{"compound": "tetragonal Al5RhZr", "space_group": "#123", "method": "HISS", "calculated electronic band gap [eV]": 0.0}
{"compound": "orthorhombic AlN2Sc", "space_group": "#25", "method": "r2SCAN", "atomic volume [Å³/atom]": 10}
{"compound": "rhombohedral Au3BaSi", "space_group": "#160", "method": "HSE12s", "electronic DOS in a window of about ±0.2 eV centered on the Fermi energy [states/eV per atom]": 0.278}
{"compound": "LaTiAu2Ga", "space_group": "I-4m2", "method": "PBEsol", "calculated electronic band gap [eV]": 0.0}
{"compound": "monoclinic Cu2GeS2SeTeZn", "space_group": "#8", "method": "r2SCAN", "mean interatomic distance between sulfur and its 4 nearest neighbouring atoms [Å]": 2.319, "mean interatomic distance between selenium and its 4 nearest neighbouring atoms [Å]": 2.427}
{"compound": "hexagonal NiRu5", "space_group": "#187", "system": "pressure: 10 GPa", "method": "PBEsol", "electronic DOS in a window of about ±0.2 eV centered on the Fermi energy [states/eV per atom]": 0.920}
{"compound": "monoclinic AlInS2Se", "space_group": "#9", "method": "PBEsol", "atomic volume [Å³/atom]": 27}
{"compound": "tetragonal Co3V2", "space_group": "#139", "method": "PBEsol+SOC", "remark": "doubtful", "magnetic moment [μB per atom]": 0.4}
{"compound": "CsScS2", "space_group": "P63/mmc", "system": "-4.5% uniaxial strain along [1-100], other dimensions held", "method": "HISS", "calculated direct gap Eg,dir [eV]": 3.837, "strain-induced change in total energy [meV per atom]": 16.36, "longitudinal stress in uniaxial tension (+) or compression (−) [GPa]": -4.693}
{"compound": "trigonal HgPb3Se2Te2", "space_group": "#156", "method": "rev-vdW-DF2", "remark": "without LO-TO splitting", "highest optical phonon frequency at Γ [1/cm]": 155}
{"compound": "ZrSe", "space_group": "P4/nmm", "method": "HSE06", "electronic DOS in a window of about ±0.4 eV centered on the Fermi energy [states/eV per atom]": 0.476}
{"compound": "Ta2W3CN4", "space_group": "P3m1", "method": "PBEsol", "formation enthalpy [eV atom⁻¹]": -0.7}
{"compound": "trigonal Al2Mn7", "space_group": "#164", "method": "PBEsol", "remark": "doubtful", "bulk modulus B0 [GPa]": 182}
{"compound": "rhombohedral CN3Zr4", "space_group": "#166", "method": "r2SCAN", "atomic volume [Å³/atom]": 12}
{"compound": "orthorhombic Au2Rb2S3Se", "space_group": "#38", "method": "mTASK", "remark": "doubtful", "directionally averaged hole effective mass (harmonic mean) [m0]": 1.128}
{"compound": "orthorhombic AuCuZr2", "space_group": "#65", "method": "PBEsol", "remark": "without LO-TO splitting", "highest optical phonon frequency at Γ [1/cm]": 227}
{"compound": "TiPtS4", "space_group": "P-3m1", "method": "r2SCAN+D3(BJ)", "ρ_calc [g/cm^3]": 5.366, "average nearest-neighbour interatomic distance [Å]": 2.404, "a-axis lattice constant [Å]": 3.480, "c-axis lattice parameter [Å]": 10.96, "average nearest-neighbor distance at the 3-coordinate S site [Å]": 2.404}
{"compound": "rhombohedral Ga5P3Sb2", "space_group": "#160", "system": "biaxially strained by +3% in the (11-20) plane", "method": "HISS", "calculated direct gap Eg,dir [eV]": 0.264, "strain-induced change in total energy [meV per atom]": 22.72, "mean in-plane stress σ∥ (positive = tensile) [GPa]": 5.016}
{"compound": "monoclinic O4ScTa", "space_group": "#12", "method": "HSE06", "calculated direct gap Eg,dir [eV]": 5.875, "directionally averaged hole effective mass (harmonic mean) [m0]": 6.551, "shear modulus (VRH average) [GPa]": 59.89, "Young's modulus (Voigt–Reuss–Hill average) [GPa]": 161.7, "Poisson's ratio (Hill)": 0.350, "isotropic aggregate VP [km/s]": 6.632}
{"compound": "Ti3Mo2Rh", "space_group": "P4/mmm", "method": "r2SCAN", "electronic DOS in a window of about ±0.2 eV centered on the Fermi energy [states/eV per atom]": 0.936, "intraband plasma frequency ωp (isotropic average) [eV]": 5.578, "intraband plasma frequency ωp (E ∥ ab) [eV]": 6.187, "intraband plasma energy for polarisation parallel to the c axis [eV]": 4.099, "direction-averaged ρλ [10⁻¹⁶ Ω m²]": 7.482, "basal-plane ρλ [10⁻¹⁶ Ω m²]": 6.023}
{"compound": "tetragonal CMn2", "space_group": "#140", "method": "LDA", "electronic DOS in a window of about ±0.2 eV centered on the Fermi energy [states/eV per atom]": 1.266, "spin polarisation in the vicinity of the Fermi level [%]": 3.00, "maximum site-projected spin moment [μB]": 0.252}
{"compound": "Fe2CoIr6", "space_group": "P-31m", "system": "+3% biaxial strain in the (0001) plane", "method": "PBEsol", "atomic volume [Å³/atom]": 14}
{"compound": "orthorhombic AlBNP", "space_group": "#26", "system": "+3% equibiaxial strain in (100), other strain components zero", "method": "r2SCAN", "average nearest-neighbour interatomic distance [Å]": 1.805, "shortest Al–neighbor distance in the first coordination shell [Å]": 1.932, "largest Al–ligand distance in the first coordination shell [Å]": 1.932}
{"compound": "cubic O6Ra2WZn", "space_group": "#225", "method": "PBEsol", "bulk modulus B0 [GPa]": 136}
{"compound": "BaSrAuBi", "space_group": "F-43m", "method": "PBEsol", "remark": "doubtful", "average high-frequency dielectric constant": 28.05, "n∞ (orientational average)": 5.296}
{"compound": "trigonal Si7Sn", "space_group": "#156", "system": "biaxially strained by +2.4% in the (0001) plane", "method": "HSE06", "calculated electronic band gap [eV]": 0.3}
{"compound": "rhombohedral GaIn3S3Se3", "space_group": "#146", "system": "-3% equibiaxial strain in (0001), other strain components zero", "method": "PBEsol", "strain-induced change in total energy [meV per atom]": 25.35, "mean in-plane stress σ∥ (positive = tensile) [GPa]": -6.409}
{"compound": "monoclinic Ge3Mg2O8", "space_group": "#12", "method": "PBEsol", "average electron effective mass [m0]": 0.33}
{"compound": "Ag2ZnGeS3Se", "space_group": "Cm", "method": "HSE12s", "remark": "without LO-TO splitting", "highest optical phonon frequency at Γ [1/cm]": 383}
{"compound": "rhombohedral Al2As8Ga3In3", "space_group": "#160", "system": "at the lattice parameters of In3Ga3Al2Sb8", "method": "HSE06", "calculated electronic band gap [eV]": 0.0}
{"compound": "tetragonal AuPdZn", "space_group": "#107", "method": "r2SCAN", "minimum optical phonon frequency ω_min at the Γ point (imaginary modes negative) [1/cm]": 91.15}
{"compound": "gamma-CMo", "space_group": "#187", "system": "biaxially strained by +2% in the (10-10) plane", "method": "PBEsol", "minimum optical phonon frequency ω_min at the Γ point (imaginary modes negative) [1/cm]": 491.5}